Simulation summary

formula, space group, system, theory, remark, E_f [eV]
Sc₅Pd₄Si₆, "C2/m, monoclinic", "neutral v_{Si} (next to 2 Pd, 6 Sc and 1 Si), vs. pure elements, 30 atoms/cell", HSE06, doubtful: it includes the strain energy of another functional's geometry, 3.23
Ga₄Al₄P₇As, "P1, triclinic", "neutral Hᵢ, vs. pure elements, 32 atoms/cell", r²SCAN, -, 2.02
Mg₅Ag₄Cu, "P4/mmm, tetragonal", "neutral v_{Ag} (8-fold site), vs. pure elements, 40 atoms/cell", PBEsol, -, 0.87
Ta4Nb4AsP7, Cm, "neutral Nb vacancy (site 4 of 4), 32-atom cell, from the pure elements", r2SCAN+SOC, doubtful: it includes the strain energy of another functional's geometry, 4.71
CaYPt₂, "P4/mmm, tetragonal", "neutral Pt_{Ca}, vs. pure elements, 32 atoms/cell", HSE06, doubtful: it includes the strain energy of another functional's geometry, 1.38
HfZrCN, "P3m1, trigonal", "neutral v_{N} (next to 6 Zr), vs. pure elements, 32 atoms/cell", PET-MAD-S 1.6 (machine-learned potential), -, 3.33
LaAuCu₄, "F4̄3m, cubic", "neutral v_{La}, vs. pure elements, 24 atoms/cell", HSE06, doubtful: it includes the strain energy of another functional's geometry, 3.49
SrAl₃Si, "I4mm, tetragonal", "neutral v_{Si}, vs. pure elements, 45 atoms/cell", PBEsol, -, 0.83
SrAu₄As₂, "P4₂/mnm, tetragonal", "neutral v_{As}, vs. pure elements, 28 atoms/cell", PBEsol, -, 0.61
NaBi₂TaO₆, "R3, rhombohedral", "neutral Ta_{Na}, vs. pure elements, 40 atoms/cell", PBEsol, -, 1.96
Mn5Co3, Cmmm, "neutral Co-on-Mn antisite (site 3 of 3), 32-atom cell, Mn-rich", PBEsol, "doubtful: the cells may be in different spin or electronic states, so their differences needn't come from the stated change", -1.08
Y₈PTe₄Se₃, "R3̄m, rhombohedral", "neutral Te_{Y} (next to 3 Se and 3 Te), vs. pure elements, 32 atoms/cell", LDA, doubtful, 3.14
CaPd₆As₄, "P6̄m2, hexagonal", "neutral v_{As} (6-fold site), vs. pure elements, 33 atoms/cell", r²SCAN, -, 1.27
Sr₃Ti₂SnO₉, "P3̄m1, trigonal", "neutral v_{O} (next to 2 Ti), vs. pure elements, 30 atoms/cell", HSE06, doubtful: it includes the strain energy of another functional's geometry, 6.33
Ta3Nb2TiC6, P1, "neutral C vacancy (site 1 of 6), 24-atom cell, from the pure elements", PBEsol, doubtful: it relaxed to a cell whose proportions differ from the given one's by over 8%, 0.41
In₅AlAs₂Sb₄, "Pm, monoclinic", "neutral Sb_{In} (site 3 of 5), vs. pure elements, 24 atoms/cell", PBEsol, doubtful, 1.35